Relaxed structures from a DFT study of Hf on Ta's site at the ⟨100⟩ edge dislocation in Ta (Im-3m)

They can include metastable forms and reference structures, such as a clean host or a free molecule. Learned potentials proposed many of the starting structures, and made any amorphous part.

The defect in the perfect supercell (HfTa251), relaxed in PBEsol with the first 46 atoms held:
252
Lattice="22.9729 0 0 11.4865 20.8855 0 0 0 9.2825" pbc="T T T"
Ta 11.487 2.321 0
Ta 11.487 6.962 0
Ta 9.846 9.283 0
Ta 13.127 9.283 0
Ta 16.409 9.283 0
Ta 21.332 11.603 0
Ta 24.614 11.603 0
Ta 27.896 11.603 0
Ta 22.973 13.924 0
Ta 22.973 18.565 0
Ta 11.487 0 2.321
Ta 11.487 4.641 2.321
Ta 9.846 6.962 2.321
Ta 13.127 6.962 2.321
Ta 8.205 9.283 2.321
Ta 11.487 9.283 2.321
Ta 14.768 9.283 2.321
Ta 19.691 11.603 2.321
Ta 22.973 11.603 2.321
Ta 26.255 11.603 2.321
Ta 21.332 13.924 2.321
Ta 24.614 13.924 2.321
Ta 22.973 16.244 2.321
Ta 11.487 2.321 4.641
Ta 11.487 6.962 4.641
Ta 9.846 9.283 4.641
Ta 13.127 9.283 4.641
Ta 16.409 9.283 4.641
Ta 21.332 11.603 4.641
Ta 24.614 11.603 4.641
Ta 27.896 11.603 4.641
Ta 22.973 13.924 4.641
Ta 22.973 18.565 4.641
Ta 11.487 0 6.962
Ta 11.487 4.641 6.962
Ta 9.846 6.962 6.962
Ta 13.127 6.962 6.962
Ta 8.205 9.283 6.962
Ta 11.487 9.283 6.962
Ta 14.768 9.283 6.962
Ta 19.691 11.603 6.962
Ta 22.973 11.603 6.962
Ta 26.255 11.603 6.962
Ta 21.332 13.924 6.962
Ta 24.614 13.924 6.962
Ta 22.973 16.244 6.962
Hf 0 0 0
Ta 3.278 0 0
Ta 6.569 0.001 0
Ta 9.846 0 0
Ta 13.127 0 0
Ta 16.405 0 0
Ta 19.696 0 0
Ta 4.927 2.322 0.001
Ta 8.205 2.322 0
Ta 14.769 2.321 0
Ta 18.047 2.322 0
Ta 1.674 2.364 0
Ta 6.567 4.643 0.001
Ta 9.847 4.642 0
Ta 13.127 4.642 0
Ta 16.407 4.643 0
Ta 22.973 4.65 0
Ta 3.291 4.653 0
Ta 19.684 4.653 0
Ta 4.925 6.964 0
Ta 8.206 6.963 0
Ta 14.767 6.963 0
Ta 18.049 6.963 -0.001
Ta 21.333 6.967 0
Ta 24.614 6.967 0
Ta 6.565 9.284 0
Ta 19.691 9.283 0
Ta 22.973 9.284 0
Ta 26.256 9.284 0
Ta 8.205 11.603 0
Ta 11.486 11.602 0
Ta 14.769 11.602 0
Ta 18.051 11.603 0
Ta 9.846 13.92 0
Ta 13.127 13.919 0
Ta 16.41 13.922 0.001
Ta 19.693 13.923 0
Ta 26.254 13.923 0
Ta 29.536 13.923 0
Ta 11.487 16.236 0
Ta 14.776 16.233 0
Ta 18.053 16.243 0
Ta 21.333 16.244 0
Ta 24.613 16.244 0
Ta 27.893 16.244 0
Ta 31.169 16.233 0
Ta 13.159 18.52 0.002
Ta 32.786 18.522 0
Ta 16.413 18.564 0.001
Ta 19.691 18.564 0
Ta 26.255 18.564 0
Ta 29.533 18.564 0
Ta 4.927 0 2.32
Ta 8.205 0 2.32
Ta 14.768 0.001 2.32
Ta 18.047 0 2.32
Ta 3.289 2.327 2.324
Ta 6.569 2.322 2.321
Ta 9.847 2.32 2.32
Ta 13.127 2.32 2.32
Ta 16.406 2.322 2.321
Ta 19.685 2.327 2.324
Ta 22.973 2.317 2.313
Ta 4.928 4.644 2.323
Ta 8.208 4.642 2.321
Ta 14.766 4.643 2.321
Ta 18.046 4.644 2.322
Ta 21.332 4.643 2.323
Ta 24.615 4.643 2.323
Ta 6.566 6.964 2.321
Ta 16.408 6.964 2.32
Ta 19.691 6.964 2.321
Ta 22.974 6.965 2.32
Ta 26.255 6.963 2.322
Ta 18.05 9.284 2.32
Ta 21.332 9.284 2.321
Ta 24.615 9.284 2.321
Ta 27.896 9.284 2.321
Ta 6.564 11.602 2.321
Ta 9.845 11.602 2.321
Ta 13.128 11.602 2.321
Ta 16.41 11.602 2.321
Ta 8.204 13.923 2.322
Ta 11.486 13.921 2.321
Ta 14.769 13.922 2.322
Ta 18.051 13.922 2.321
Ta 27.895 13.922 2.321
Ta 9.845 16.244 2.324
Ta 13.128 16.244 2.323
Ta 16.414 16.242 2.323
Ta 19.694 16.244 2.321
Ta 26.252 16.243 2.32
Ta 29.532 16.242 2.323
Ta 11.487 18.569 2.313
Ta 14.776 18.56 2.325
Ta 18.055 18.564 2.321
Ta 21.333 18.565 2.32
Ta 24.613 18.565 2.32
Ta 27.892 18.564 2.321
Ta 31.171 18.56 2.323
Ta 1.671 0 2.361
Ta 21.303 -0.001 2.36
Ta 0 0 4.641
Ta 3.298 -0.001 4.642
Ta 6.568 0 4.642
Ta 9.846 0 4.641
Ta 13.128 0 4.642
Ta 16.405 0.001 4.641
Ta 19.675 0.001 4.641
Ta 1.642 2.325 4.641
Ta 4.93 2.328 4.642
Ta 8.209 2.322 4.641
Ta 14.765 2.323 4.641
Ta 18.044 2.328 4.641
Ta 21.332 2.324 4.641
Ta 3.286 4.646 4.642
Ta 6.569 4.644 4.642
Ta 9.847 4.642 4.642
Ta 13.127 4.642 4.641
Ta 16.405 4.645 4.641
Ta 19.687 4.646 4.641
Ta 22.974 4.645 4.641
Ta 4.925 6.965 4.641
Ta 8.207 6.964 4.641
Ta 14.767 6.963 4.641
Ta 18.049 6.965 4.641
Ta 21.333 6.96 4.641
Ta 24.614 6.961 4.641
Ta 6.564 9.283 4.641
Ta 19.691 9.282 4.641
Ta 22.973 9.283 4.641
Ta 26.255 9.283 4.641
Ta 8.205 11.603 4.641
Ta 11.487 11.603 4.641
Ta 14.769 11.604 4.642
Ta 18.05 11.603 4.642
Ta 9.846 13.926 4.641
Ta 13.127 13.926 4.641
Ta 16.411 13.922 4.642
Ta 19.693 13.923 4.642
Ta 26.253 13.922 4.641
Ta 29.535 13.922 4.641
Ta 11.486 16.241 4.642
Ta 14.772 16.241 4.642
Ta 18.055 16.241 4.642
Ta 21.333 16.244 4.641
Ta 24.613 16.244 4.641
Ta 27.891 16.241 4.641
Ta 31.174 16.24 4.641
Ta 13.128 18.562 4.642
Ta 16.416 18.558 4.642
Ta 19.695 18.563 4.642
Ta 26.251 18.564 4.641
Ta 29.53 18.559 4.641
Ta 32.818 18.562 4.642
Ta 1.671 0.001 6.923
Ta 21.302 0.001 6.922
Ta 4.927 0 6.963
Ta 8.205 0 6.963
Ta 14.769 0.001 6.963
Ta 18.046 0 6.962
Ta 3.289 2.326 6.96
Ta 6.569 2.322 6.962
Ta 9.847 2.32 6.962
Ta 13.127 2.32 6.962
Ta 16.405 2.322 6.961
Ta 19.684 2.327 6.958
Ta 22.973 2.317 6.969
Ta 4.928 4.644 6.96
Ta 8.208 4.643 6.963
Ta 14.766 4.642 6.962
Ta 18.046 4.644 6.96
Ta 21.332 4.643 6.959
Ta 24.615 4.643 6.959
Ta 6.566 6.964 6.962
Ta 16.408 6.964 6.962
Ta 19.691 6.965 6.96
Ta 22.973 6.966 6.962
Ta 26.256 6.964 6.961
Ta 18.05 9.284 6.962
Ta 21.332 9.284 6.962
Ta 24.615 9.284 6.961
Ta 27.896 9.284 6.962
Ta 6.564 11.603 6.962
Ta 9.845 11.602 6.961
Ta 13.128 11.602 6.962
Ta 16.41 11.602 6.963
Ta 8.205 13.923 6.961
Ta 11.486 13.921 6.963
Ta 14.769 13.922 6.961
Ta 18.052 13.922 6.963
Ta 27.894 13.922 6.962
Ta 9.845 16.244 6.959
Ta 13.128 16.243 6.96
Ta 16.414 16.242 6.96
Ta 19.694 16.243 6.962
Ta 26.252 16.244 6.962
Ta 29.532 16.242 6.959
Ta 11.487 18.569 6.97
Ta 14.775 18.559 6.959
Ta 18.054 18.564 6.962
Ta 21.333 18.565 6.962
Ta 24.613 18.566 6.963
Ta 27.892 18.564 6.962
Ta 31.171 18.56 6.959
Ta 21.301 2.366 9.281
